| Compound | Symmetry | System | Theory | Remark | Result |
|---|---|---|---|---|---|
| Pd6Cu2Ge | C2/m | (001) surface, 15.4 Å film | PBEsol | - | mean density of states in a window of roughly ±0.2 eV centred on EF 0.581 states/eV per atom |
| alpha-NbPd3 | - | Pt_Pd (site 1 of 2), substituted fraction x = 1/27 | r2SCAN+D3(BJ)-ATM | - | substitutional energy -0.45 eV |
| strontium zinc aluminum silicide (SrZn2AlSi) | I4mm | (100) slab, 10.6 Å thin film | SG4 | doubtful: it includes the strain energy of another functional's geometry | surface energy per unit area 1.05 J m-2 |
| RhAl2 intermetallic | P-62m | - | HSE06 | - | calculated bandgap 0.00 eV |
| Ag3Cu2Al5 intermetallic | Cm | neutral Va_Al (next to 4 Ag, 6 Al and 2 Cu), relative to the pure elements, supercell of 30 atoms | HSE06 | doubtful: it includes the strain energy of another functional's geometry | E_form 0.18 eV |
| ordered In0.5Al0.5P0.5As0.5 | Pmn21 | (100) slab, 10.2 Å thin film | r2SCAN+rVV10 | - | electron affinity 4.21 eV |
| ordered GaTe0.125Se0.625S0.25 | P3m1 | neutral S_Ga (site 7 of 8), 48 atoms/cell | HSE03 | - | calculated widest DOS gap near the Fermi level EF 0.707 eV; calculated highest occupied to lowest unoccupied eigenvalue gap 0.000 eV; cell spin magnetic moment 1 μB; maximum site-projected spin moment 0.231 μB |
| HfZrN2 | Pmmn | neutral Hf vacancy, 32-atom cell, from the pure elements | r2SCAN+D3(BJ) | - | E_form 4.36 eV |
| Ti6PtAu intermetallic | Pm-3 | neutral Va_Ti, 32 atoms/cell | r²SCAN | - | average outward displacement of the defect's nearest neighbors -0.021 Å; maximum displacement of a host atom from its unrelaxed position 0.379 Å |
| ordered In0.5Ga0.5As | P-4m2 | (100) slab, 6.2 Å thin film | HSE06 | - | surface energy per unit area 0.62 J m-2 |
| gold tin antimonide (Au2SnSb2) | R-3m | (0001) slab, 8.0 Å thin film | PET-OMat-S (machine-learned potential) | - | surface energy per unit area 0.42 J m-2 |
| Ba2AuSb | P4/mmm | Sr substituting for Ba, 25% Sr | r²SCAN | - | lattice parameter a 5.756 Å; c-axis lattice parameter 4.143 Å; average nearest-neighbor distance at the 8-coordinate dopant site 3.546 Å; relative change in volume per atom -3.174 % |